amorphous In-Ga-Zn oxide (In:Ga:Zn = 2:1:2), O atom (bonded to 2 In, 1 Ga and 1 Zn; 3.39 Å from the defect) at an O vacancy holding one H (charge -1; as H on metal; the missing O was bonded to 1 In, 1 Ga and 2 Zn; nearest metals Ga at 1.5 Å, In at 1.9 Å, Zn at 2.2 Å, In at 3.0 Å and In at 3.6 Å) / r²SCAN (remark: such values missed their lab check; a learned potential made the glass; metals trap two of the electrons, and in HSE06 such forms are almost never as stable as charge +1) / quadrupole coupling C_Q of ¹⁷O: -1.59 MHz / field-gradient asymmetry η: 0.83
amorphous InGaZnO4 cooled from the melt at 3 K/ps, O atom (bonded to 2 Ga and 1 Zn; 3.40 Å from the defect) at interstitial H (charge +1; as a hydroxyl; nearest metals Zn at 2.6 Å, Ga at 2.6 Å, Zn at 2.7 Å, In at 2.8 Å and In at 3.2 Å) / LAK on r²SCAN geometries (remark: such values missed their lab check; a learned potential made the glass; includes a lasting rearrangement of the glass) / quadrupole coupling C_Q of ¹⁷O: 4.58 MHz